r2SCAN+rVV10 run on freestanding (111)-oriented Hf0.5Zr0.5O2 thin film 2 cation layers thick, cut from the ferroelectric orthorhombic Pca2_1 phase, polar c axis, alternating Hf/Zr planes, 4 × (O → 2 F) per 45 Å² surface cell on each side (remark: not checked against measurements) finished: relative energy of the parent bulk polymorph, referenced to bulk monoclinic P21/c = 38.7 meV per cation
PBEsol on r2SCAN+rVV10 geometries run on a free-standing (112) film of 8 cation layers cut from tetragonal (P42/nmc) ZrO2, indexed on a 3.6 × 3.6 × 5.2 Å cell, in-plane lattice relaxed, with areas as cut, bare (remark: not checked against measurements) finished: relative energy of the parent bulk polymorph, referenced to bulk monoclinic P21/c = 78.7 meV per cation
LDA on r2SCAN+rVV10 geometries run on a free-standing (100) film of 8 cation layers cut from tetragonal (P42/nmc) HfO2, indexed on a 3.6 × 3.6 × 5.2 Å cell, with 1 H2O taken up on each face per 37 Å² cell (remark: not checked against measurements) finished: relative energy of the parent bulk polymorph, referenced to bulk monoclinic P21/c = 114.6 meV per cation